Simulation summary

crystal; symmetry; theory; modulus of rigidity (G) [GPa]; E [GPa]
La2MnN3; P1; DFT (r2SCAN); 61; 158
Zr5ZnSn3; P63/mcm; DFT (r2SCAN); 75; 184
ScRh2Tl; Fm-3m; DFT (r2SCAN); 66; 175
Ca2Co2Cl; P63/mmc; DFT (r2SCAN); 24; 63
Cu3Mo2O9; P-1; DFT (r2SCAN); 25; 65
CaMgTi2O6; R3; r²SCAN+U; 80; 204
Ti5VRh6; Immm; DFT (LDA); 82; 219
Ag24NiSb7O32; C2; DFT (r2SCAN); 21; 60
Sr3In3Al2; Cmcm; DFT (r2SCAN); 28; 68
Tm7Ta8VC16; P-1; DFT (PBEsol); 179; 430
In4AsTe3; I4/mmm; r²SCAN+rVV10; 25; 65
La7Os4C9; C2/m; DFT (r2SCAN); 48; 125
MnIr5; P2/m; DFT (r2SCAN); 194; 483
Cu4Au3Al; Immm; DFT (r2SCAN); 44; 120
NiCo8Rh15S32; R-3m; DFT (r2SCAN); 48; 124
ZrTi4Be5; P4/mmm; r²SCAN+rVV10; 80; 199
Mn5Rh6Ga; Cmmm; DFT (r2SCAN); 82; 214
Ta4Sn; C2/m; DFT (r2SCAN); 55; 149
PbMgO3; R-3; DFT (r2SCAN); 66; 171
NiPd4Al; Cmmm; DFT (r2SCAN); 60; 163
GdV2O4; I41/amd; r²SCAN+rVV10; 77; 204
BaCdO2; P3121; DFT (r2SCAN); 18; 50
CaSn2O3; Pnma; r²SCAN+rVV10; 19; 48
LiMgBN2; I-4m2; DFT (r2SCAN); 26; 70